Calculated properties

| formula | theory | remark | VFE of Rh [eV] | E^f_SIA (Rh) [eV] |
|---|---|---|---|---|
| Rh self-diffusion in bulk fcc Rh | GGA-PBEsol | the same calculation in r2SCAN missed its lab check | 2.05 | 7.09 |